With HSE06 ΔSCF on r2SCAN+rVV10 geometries, we obtain for an F atom (bonded to C; one of 2 alike) of intact adsorbed CHF3 on hydroxylated m-ZrO2(-111) at a bridging OH coverage of 4.5 nm⁻² (θ = 0.75 nm⁻²) (remark: not checked against measurements) a core-level F 1s binding-energy shift (relative to F bonded to C in gaseous CHF3) of -0.85 eV.
Calculations on a Co(Hf) center in ordered Hf0.5Zr0.5O2 (Pc) (polar orthorhombic phase, Hf and Zr in alternate (001) planes, charge -2, spin 3/2, about C1 symmetry, nucleus: Hf with 7 O at 2.04 to 2.30 Å, 3.71 Å from the atom with the most spin) with DFT-HSE06 yield a net spin on the atom (in its Voronoi cell) of 0.002 electrons and a net d spin on the atom (in its PAW sphere) of 0.002 electrons.
Calculations on a Mg(Al)-Y(Al) pair in sapphire (Al2O3) (charge 0, spin 1/2, about C1 symmetry, nucleus: Al with 6 O at 1.80 to 1.99 Å, 1.97 Å from the atom with the most spin) with PBEsol on HSE06 geometries (remark: the sign means little, as η is near 1) yield a quadrupole coupling eQVzz/h of ²⁷Al of 3.85 MHz.
Calculations on an Al(Si)-Ti(Si) pair in beta-Si3N4 (0 charge state, S = 1/2, symmetry close to C1) with r2SCAN on HSE06 geometries yield a net spin on all the Al atoms of 0.00 electrons, a net spin on all the N atoms of 1.01 electrons, a net spin on all the Si atoms of -0.01 electrons and a net spin on all the Ti atoms of 0.00 electrons.
Calculations on an ordered monolayer of the thiol C12H23F3S (R-SH → RS* + H*, R = 12,12,12-trifluorododecyl, H* on a surface anion) on wurtzite ZnO, clean (10-10) surface (molecules packed at 2.98 per nm², 1 to a cell) with rev-vdW-DF2 (remark: this kind of calculation missed its lab check; such changes were mostly too negative) yield a change in work function on coating (the step in the vacuum level, with no band bending) of -0.56 eV.
Calculations on a Be(Ga)-Fe(Ga) pair in β-Ga2O3 (charge -1, spin 5/2, on the Ga site with 4 O at a mean 1.84 Å and the Ga site with 6 O at a mean 2.00 Å, about C1 symmetry, nucleus: O with 3 Ga at 1.87 to 2.08 Å and 1 Fe at 2.13 Å, 2.13 Å from the atom with the most spin) with r2SCAN on HSE06 geometries yield a quadrupole coupling eQVzz/h of ¹⁷O of -2.91 MHz and a net spin on the atom (in its Voronoi cell) of 0.075 electrons.
With HSE06 ΔSCF on r2SCAN+rVV10 geometries, we obtain for an Al atom (bonded to C and 2 Cl, and to 2 O of the surface) of intact adsorbed AlMeCl2 on OH-terminated amorphous HfO2 (6.7 OH nm⁻²) (θ = 0.84 nm⁻²) (remark: its lab check passed, but had no case like this; one small patch, and a learned potential made the glass; partly dissociated, with a bond stretched by over 18%; its calibration, in a metal, may not carry over) a core-level Al 2p3/2 binding energy (from the vacuum level of the adsorbate-free surface, calibrated to one measured line) of 78.55 eV.
Calculations on a Ge(Si)-Se(Si) pair in Si (total magnetic moment 1 μB for q = +1 and 0 μB for q = 0) with HISS (remark: this method missed its lab check) yield a transition level above valence band (+1/0) of 1.20 eV and a transition level below conduction band (+1/0) of 0.22 eV.
With r2SCAN with semicore states, we obtain for an O atom (bonded to 3 Ga at 1.82 to 1.96 Å) in amorphous In-Ga-Zn-O (In:Ga:Zn = 2:3:1) (melt-quench model no. 5, without defects) (remark: such values missed their lab check; a learned potential made the glass) a quadrupole coupling C_Q of ¹⁷O of 4.28 MHz.
With r2SCAN+rVV10//rev-vdW-DF2, we obtain for the reaction RuF5* + Si* → RuF4* + SiF* on Ru/Si-terminated CsCl-type RuSi(110) precovered with 14.4 Si per nm² (surface cell area 0.97 nm²) (remark: the same calculation in rev-vdW-DF2 missed its lab check on clean surfaces' barriers; an adsorbed state may be short-lived; it may split as it lands; the surface itself rearranges; the barrier may be far too high, as the path may not begin at the reactant's lowest pose; the path may rise further; only an estimate, as no saddle converged) an activation barrier from the separately adsorbed reactants of 1.27 eV.
Calculations on the first transition state in the aqueous cleavage of the Si-O bond of Si(OSiH3)2(CH3)-OSiH3 (a cluster model of a low-k organosilicate) by water (helped by F⁻) (3 further explicit waters, etchant at 1 mol/L, associative path; at this point: Si-O forms) with B3LYP-D4/C-PCM yield an angle between the forming bond and the bond to the leaving group of 175 degrees.
With r2SCAN + one-dimensional multiphonon theory with HSE06 coupling, we obtain for a V(B) center in c-BN (spin-polarized, total moment 2 μB at charge state +1 and 3 μB at charge state 0, not the lowest-energy structure but a metastable one at charge state +1) (remark: may be a broken-symmetry spin state; one charge would lose its carrier to a band; such values missed their lab check badly, and real capture can be far faster) a direct multiphonon capture cross-section at 300 K (hole capture at charge 0) of 2.1e-19 cm².
Calculations on the reaction C6H6* → cyclo[CCHCHCHCHCH]* + H* on Mo/Si-terminated tetragonal MoSi2(110) with optB88-vdW//rev-vdW-DF2 (remark: the same calculation in rev-vdW-DF2 missed its lab check) yield an activation barrier from the adsorbed reactant of 0.92 eV and an energy of the transition state relative to the gas-phase reactant of 0.10 eV.
Calculations on Be on Si's site in TiSi2 (Cmcm) (the lowest of the inequivalent sites) with PBEsol on r2SCAN geometries (remark: not checked against measurements) yield a solution energy (against bulk Be and bulk Si) of 0.14 eV.
Calculations on the reaction Si-Si + HCl → Si-Cl + H-Si of one molecule with one Si-Si bond in Si-rich hydrogenated amorphous silicon nitride (a-SiN:H, 13 at.% H, Si52N56H16 supercell) (at one 2.43 Å bond picked for a low transition state, with the attacked Si bonded to 1 H, 2 N and 1 Si, and the leaving Si to 3 N and 1 Si at angles of 91°, 98° and 145° to the bond) with PBE0-D3(BJ) on r2SCAN+rVV10 geometries (remark: barely checked against measurements; the glass is a bond-switching model; probably about 0.2 eV too low, to judge by coupled cluster on molecules) yield a transition-state energy (relative to the free gas and the empty glass) of 0.78 eV and an activation barrier (from the molecule's lowest state beside the bond) of 1.28 eV.
With ωB97X-D3(BJ), we obtain for the transition state of the gas-phase oxidative addition NbCp(CO)3 + SiH2Cl2 → Nb(SiH2Cl)CpCl(CO)3 (on the singlet surface) a Si-Cl distance (breaking bond) of 2.17 Å, a Si-Cl Mayer bond order (breaking bond) of 0.83, a Nb-Si distance (forming bond) of 2.94 Å, a Nb-Si Mayer bond order (forming bond) of 0.34, a Nb-Cl distance (forming bond) of 2.60 Å and a Nb-Cl Mayer bond order (forming bond) of 0.52.
With HSE06 + one-dimensional multiphonon theory, we obtain for a Co(Al) center in rhombohedral perovskite LaAlO3 (spin-polarized, total moment 2 μB at charge state 0 and 3 μB at charge state -1, not the lowest-energy structure but a metastable one at charge state 0) (remark: a lower electronic state was found; such values missed their lab check badly, and real capture can be far faster) a direct multiphonon capture cross-section at 300 K (electron capture at charge 0) of 3e-24 cm², a direct multiphonon capture cross-section at 450 K (electron capture at charge 0) of 3.4e-23 cm², a direct multiphonon capture coefficient at 300 K (electron capture at charge 0) of 4.6e-17 cm³/s and an activation energy of the capture cross-section near 300 K (electron capture at charge 0) of 0.13 eV.
Calculations on a Mg(Si)-Mg(Si) pair in 4H-SiC (4H polytype, charge +1, spin 5/2, on the hexagonal site of Si and the quasi-cubic site of Si, about Cs symmetry, nucleus: Si with 4 C at 1.84 to 1.88 Å, 3.89 Å from the atom with the most spin, mean of 2 alike) with DFT-HSE06 (remark: the isotropic part lacks core polarization) yield a principal ²⁹Si hyperfine value (smallest in size) of 10.4 MHz, a principal ²⁹Si hyperfine value (middle in size) of 10.7 MHz and a principal ²⁹Si hyperfine value (largest in size) of 11.1 MHz.
With DD-r2SCAN, we obtain for a Ni(Si) center in Si2N2O (Cmc21) (total magnetic moment 4 μB for q = 0 and 3 μB for q = -1) (remark: the spin is unsure; from an extrapolated curve; such barriers missed their lab check, and real ones can be far lower) a classical capture barrier from the configuration-coordinate curves (hole capture at charge -1) of 0.35 eV.
Calculations on WC (P-6m2) (WC-type, [2-1-10] tension under a constant hydrostatic pressure of 4 GPa, other stress components relaxed, stress and strain relative to the hydrostatic state) with DFT-r2SCAN yield a transverse strain (along [0001], at 15% tensile strain) of -1.8 %, a transverse strain (along [0001], at 17.5% tensile strain) of -2.0 %, a transverse strain (along [0001], at 20% tensile strain) of -2.2 %, a transverse strain (along [0001], at 22.5% tensile strain) of -2.4 %, a transverse strain (along [0001], at 25% tensile strain) of -2.7 % and a transverse strain (along [0001], at 27.5% tensile strain) of -3.0 %.
With DFT-r2SCAN, we obtain for a Ge(Si) center in ZrSi2 (Cmcm) (most stable of the symmetry-inequivalent sites) (remark: not checked against measurements) a solution energy (against bulk Ge and bulk Si) of 0.07 eV.
With r2SCAN on HSE06 geometries, we obtain for an Al(Si)-Li(i) pair in alpha-quartz SiO2 (P3221) (charge -1, spin 1/2, about C1 symmetry, nucleus: Al with 4 O at 1.70 to 1.76 Å and 1 Li at 2.56 Å, part of the defect, 5.06 Å from the atom with the most spin) (remark: this charge is never the stable one; the sign means little, as η is near 1) a quadrupole coupling eQVzz/h of ²⁷Al of 7.42 MHz.
With r2SCAN on HSE06 geometries, we obtain for a Zn(Ti) center in tetragonal SrTiO3 (charge -1, spin 1/2, about C1 symmetry, nucleus: Zn with 6 O at 2.04 to 2.15 Å, part of the defect, 2.15 Å from the atom with the most spin) (remark: this charge is never the stable one; some of the distortion may be the host's own; the isotropic part lacks core polarization) an isotropic ⁶⁷Zn hyperfine coupling a of -11.8 MHz and an axial ⁶⁷Zn hyperfine coupling b (A∥ = a + 2b) of 4.24 MHz.
With RPBE on rescaled r2SCAN geometries, we obtain for the N_i-O_i defect pair in RuAl (Pm-3m) (CsCl-structured host, 108-site supercell, separation 3.69 Å, disjoint first-neighbour shells, local environment of N: 2 Al, 4 Ru and of O: 2 Al, 2 Ru) (remark: not checked against measurements; the interaction reaches far, so further shells and periodic images may matter) a binding energy (positive if they attract) of -0.153 eV.